We ran r2SCAN on HSE06 geometries on interstitial C in zinc-blende AsGa (charge 0, spin 1, about Cs symmetry, nucleus: As with 4 Ga at 2.42 to 2.46 Å, 4.92 Å from the atom with the most spin, mean of 2 alike) (remark: the isotropic part lacks core polarization; in a test radical the isotropic part was over 25% off the all-electron value) and found that its ⁷⁵As isotropic hyperfine coupling constant a_iso is 34.7 MHz and its ⁷⁵As anisotropic HFCC (A∥ − A_iso)/2 is 5.34 MHz.